Calculated properties

Q: What does r²SCAN give for AlInNi4Zr2 in P-3m1, No. 164?
A: The reflectance (450 nm) is 50 %, the reflectance (550 nm) is 46 %, the reflectance (633 nm) is 41 % and the reflectance (650 nm) is 40 %.

Task: estimate the r²SCAN result for Mg3Dy in Fm-3m, No. 225.
Answer: reflectance (450 nm) 49 %, reflectance (550 nm) 62 %, reflectance (633 nm) 55 % and reflectance (650 nm) 55 %

Q: What does r²SCAN give for Al3Ni2Sr in Cmcm, No. 63?
A: The reflectance (450 nm) is 45 %, the reflectance (550 nm) is 46 %, the reflectance (633 nm) is 47 % and the reflectance (650 nm) is 46 %.

Q: What does r²SCAN give for Sr7Ca in Fm-3m?
A: The reflectance (450 nm) is 57 %, the reflectance (550 nm) is 74 %, the reflectance (633 nm) is 73 % and the reflectance (650 nm) is 72 %.

Q: What does r²SCAN give for WTiC2 in R-3m, No. 166?
A: The reflectance (450 nm) is 38 %, the reflectance (550 nm) is 40 %, the reflectance (633 nm) is 47 % and the reflectance (650 nm) is 50 %.

Task: estimate the r²SCAN result for Ba4Zn3Si5 in P-6m2.
Answer: reflectance (450 nm) 41 %, reflectance (550 nm) 34 %, reflectance (633 nm) 37 % and reflectance (650 nm) 38 %

Task: estimate the r²SCAN result for Zn3Y2Ge4 in Cmce, No. 64.
Answer: reflectance (450 nm) 58 %, reflectance (550 nm) 58 %, reflectance (633 nm) 61 % and reflectance (650 nm) 61 %

Q: What does r²SCAN give for Pt6CoTi in P4/mmm, No. 123?
A: The reflectance (450 nm) is 68 %, the reflectance (550 nm) is 67 %, the reflectance (633 nm) is 64 % and the reflectance (650 nm) is 63 %.

Task: estimate the r²SCAN result for ZnFe4W in F-43m, No. 216.
Answer: reflectance (450 nm) 58 %, reflectance (550 nm) 57 %, reflectance (633 nm) 53 % and reflectance (650 nm) 53 %

Q: What does r²SCAN give for Ta4Mn5Al in P4/mmm?
A: The reflectance (450 nm) is 54 %, the reflectance (550 nm) is 56 %, the reflectance (633 nm) is 56 % and the reflectance (650 nm) is 57 %.

Q: What does r²SCAN give for Y3Pd2Zn in P-3m1?
A: The reflectance (450 nm) is 29 %, the reflectance (550 nm) is 44 %, the reflectance (633 nm) is 51 % and the reflectance (650 nm) is 52 %.

Q: What does r²SCAN give for AgPdSrSb2 in P4/nmm, No. 129?
A: The reflectance (450 nm) is 36 %, the reflectance (550 nm) is 26 %, the reflectance (633 nm) is 39 % and the reflectance (650 nm) is 44 %.

Task: estimate the r²SCAN result for Zn6ScY5 in Cmmm, No. 65.
Answer: reflectance (450 nm) 48 %, reflectance (550 nm) 48 %, reflectance (633 nm) 49 % and reflectance (650 nm) 49 %

Q: What does r²SCAN give for BaPd2GaSn in P4/nmm?
A: The reflectance (450 nm) is 45 %, the reflectance (550 nm) is 70 %, the reflectance (633 nm) is 68 % and the reflectance (650 nm) is 67 %.

Q: What does r²SCAN give for AlCu2Ca2 in C2/c, No. 15?
A: The reflectance (450 nm) is 66 %, the reflectance (550 nm) is 70 %, the reflectance (633 nm) is 71 % and the reflectance (650 nm) is 72 %.

Q: What does r²SCAN give for Pd9ScSb2 in P4/mmm, No. 123?
A: The reflectance (450 nm) is 59 %, the reflectance (550 nm) is 61 %, the reflectance (633 nm) is 60 % and the reflectance (650 nm) is 59 %.

Task: estimate the r²SCAN result for Cu6ScY2 in P6/mmm, No. 191.
Answer: reflectance (450 nm) 44 %, reflectance (550 nm) 64 %, reflectance (633 nm) 77 % and reflectance (650 nm) 78 %

Task: estimate the r²SCAN result for Bi2Pd5 in Cccm, No. 66.
Answer: reflectance (450 nm) 58 %, reflectance (550 nm) 62 %, reflectance (633 nm) 63 % and reflectance (650 nm) 63 %

Q: What does r²SCAN give for NbNi6Al in P4/mmm?
A: The reflectance (450 nm) is 62 %, the reflectance (550 nm) is 61 %, the reflectance (633 nm) is 67 % and the reflectance (650 nm) is 68 %.

Task: estimate the r²SCAN result for Au2AgLa2 in P4/mbm, No. 127.
Answer: reflectance (450 nm) 38 %, reflectance (550 nm) 50 %, reflectance (633 nm) 61 % and reflectance (650 nm) 62 %

Task: estimate the r²SCAN result for Ga5AuCa6 in Cmmm, No. 65.
Answer: reflectance (450 nm) 53 %, reflectance (550 nm) 65 %, reflectance (633 nm) 68 % and reflectance (650 nm) 69 %

Q: What does r²SCAN give for Ag5IrLa6 in Cmmm, No. 65?
A: The reflectance (450 nm) is 46 %, the reflectance (550 nm) is 55 %, the reflectance (633 nm) is 48 % and the reflectance (650 nm) is 47 %.

Q: What does r²SCAN give for LaGeSi in Imma, No. 74?
A: The reflectance (450 nm) is 46 %, the reflectance (550 nm) is 53 %, the reflectance (633 nm) is 58 % and the reflectance (650 nm) is 59 %.

Q: What does r²SCAN give for Pt2Pd3Ta2 in C2/m, No. 12?
A: The reflectance (450 nm) is 54 %, the reflectance (550 nm) is 51 %, the reflectance (633 nm) is 52 % and the reflectance (650 nm) is 53 %.